amorphous InGaZnO4 (cooled at 270 K/ps), O atom (bonded to 2 Ga and 1 Zn; 2.70 Å from the defect) at an O vacancy holding one H (charge +1; as H on metal; the missing O was bonded to 2 In, 1 Ga and 1 Zn; nearest metals In at 2.0 Å, Zn at 2.2 Å, In at 2.8 Å, Ga at 3.3 Å and Ga at 3.5 Å) / LAK on r2SCAN geometries (remark: such values missed their lab check; a learned potential made the glass; includes a lasting rearrangement of the glass) / ¹⁷O NMR quadrupolar coupling parameter C_Q 4.92 MHz
amorphous multicomponent oxide with In, Ga and Zn cations in a mole ratio of 1:1:2, O atom (bonded to 3 In and 1 Zn; 3.75 Å from the defect) at an O vacancy (charge 0; the missing O was bonded to 1 In and 2 Zn; nearest metals In at 1.8 Å, Zn at 1.8 Å, Zn at 2.2 Å, Zn at 2.8 Å and In at 3.4 Å) / LAK on r2SCAN geometries (remark: such values missed their lab check; a learned potential made the glass) / ¹⁷O NMR quadrupolar coupling parameter C_Q -2.09 MHz
amorphous multicomponent oxide with In, Ga and Zn cations in a mole ratio of 4:1:1, O atom (bonded to 2 In and 1 Ga; 3.75 Å from the defect) at interstitial H (charge -1; as a hydroxyl; nearest metals In at 2.4 Å, Zn at 2.5 Å, In at 2.5 Å, In at 2.8 Å and In at 2.9 Å) / r2SCAN meta-GGA (remark: such values missed their lab check; a learned potential made the glass; metals trap two of the electrons, and in HSE06 such forms are almost never as stable as charge +1; includes a lasting rearrangement of the glass) / ¹⁷O NMR quadrupolar coupling parameter C_Q 5.31 MHz / electric field gradient asymmetry parameter 0.21
amorphous multicomponent oxide with In, Ga and Zn cations in a mole ratio of 2:1:1, O atom (neighbours In at 2.05 Å (which has 5 O), In at 2.09 Å (6 O), In at 2.29 Å (4 O); 2.26 Å from the defect) at an O vacancy holding one H (charge -1; as H on metal; the missing O was bonded to 3 In and 1 Zn; nearest metals Ga at 1.6 Å, In at 1.7 Å, In at 2.4 Å, Zn at 3.0 Å and In at 3.6 Å) / LAK on r2SCAN geometries (remark: such values missed their lab check; a learned potential made the glass; metals trap two of the electrons, and in HSE06 such forms are almost never as stable as charge +1) / ¹⁷O NMR quadrupolar coupling parameter C_Q 5.12 MHz / electric field gradient asymmetry parameter 0.62
amorphous In-Ga-Zn oxide (In:Ga:Zn = 5:1:3), O atom (bonded to 3 In at 2.08 to 2.14 Å), defect-free, quenched sample 4 / LAK on r2SCAN geometries (remark: such values missed their lab check; a learned potential made the glass; the sign means little, as η is near 1) / ¹⁷O NMR quadrupolar coupling parameter C_Q -4.54 MHz
amorphous multicomponent oxide with In, Ga and Zn cations in a mole ratio of 5:1:6, O atom (bonded to 2 In and 1 Zn; to 2 In and 2 Zn without the defect; 3.73 Å from the defect) at interstitial H (charge +1; as a hydroxyl; nearest metals Zn at 2.5 Å, Zn at 2.6 Å, In at 2.7 Å, In at 3.0 Å and Zn at 3.3 Å) / LAK on r2SCAN geometries (remark: such values missed their lab check; a learned potential made the glass) / ¹⁷O NMR quadrupolar coupling parameter C_Q 4.02 MHz
amorphous In-Ga-Zn oxide (In:Ga:Zn = 2:2:1), O atom (bonded to 2 In, 1 Ga and 1 Zn at 1.84 to 2.60 Å), defect-free, quenched sample 7 / r2SCAN meta-GGA (remark: such values missed their lab check; a learned potential made the glass; the sign means little, as η is near 1) / ¹⁷O NMR quadrupolar coupling parameter C_Q -4.26 MHz / electric field gradient asymmetry parameter 0.96
a-In-Zn-O (cation ratio In:Zn = 1:3), O atom (bonded to 1 In and 3 Zn; 3.97 Å from the defect) at interstitial H (charge +1; as a hydroxyl; nearest metals Zn at 2.4 Å, Zn at 2.4 Å, Zn at 2.5 Å, Zn at 2.9 Å and Zn at 2.9 Å) / LAK on r2SCAN geometries (remark: such values missed their lab check; a learned potential made the glass) / ¹⁷O NMR quadrupolar coupling parameter C_Q 1.37 MHz